Computed values

DFT-HSE06 predicts that C on N's site next to C on N's site in BN (space group F-43m) (charge +1, spin 1/2, about C2v symmetry, nucleus: B with 4 N at 1.56 to 1.57 Å, 2.82 Å from the atom with the most spin) has a quadrupole coupling eQVzz/h of ¹¹B of -0.14 MHz, a net spin on the atom (in its Voronoi cell) of -0.003 electrons, a net s spin on the atom (in its PAW sphere) of -0.001 electrons and a net p spin on the atom (in its PAW sphere) of -0.003 electrons.

DD-PBE0 on HSE06 geometries predicts that B on Ga's site next to Cd on Ga's site in wurtzite GaN (space group P63mc) (charge 0, spin 1/2, about C1 symmetry, nucleus: B with 4 N at 1.61 to 1.67 Å, part of the defect, 1.61 Å from the atom with the most spin) (remark: the sign means little, as η is near 1) has a quadrupole coupling eQVzz/h of ¹¹B of -0.19 MHz.

DFT-HSE06 gives Si-site B adjacent to Si-site B in 3C-CSi (3C polytype, charge -1, spin 1/2, about Cs symmetry, nucleus: B with 3 C at 1.65 to 1.66 Å, part of the defect, 2.48 Å from the atom with the most spin) a quadrupole coupling eQVzz/h of ¹¹B of 3.82 MHz, a field-gradient asymmetry η of 0.03, a net spin on the atom (in its Voronoi cell) of 0.054 electrons and a net p spin on the atom (in its PAW sphere) of 0.015 electrons.

r2SCAN on HSE06 geometries predicts that Si-site B adjacent to Si-site P in hafnon (HfO4Si) (charge -1, spin 1/2, about C1 symmetry, nucleus: B with 4 O at 1.50 to 1.51 Å, part of the defect, 3.79 Å from the atom with the most spin) (remark: this charge is never the stable one) has a quadrupole coupling eQVzz/h of ¹¹B of -0.25 MHz and a net spin on the atom (in its Voronoi cell) of 0.000 electrons.

r2SCAN on HSE06 geometries predicts that B at a substitutional site adjacent to Si at a substitutional site in cubic diamond (C) (charge 0, spin 1/2, about C3v symmetry, nucleus: B with 3 C at 1.54 Å and 1 Si at 1.83 Å, part of the defect and with the most spin) has a quadrupole coupling eQVzz/h of ¹¹B of 1.46 MHz and a net spin on the atom (in its Voronoi cell) of 0.289 electrons.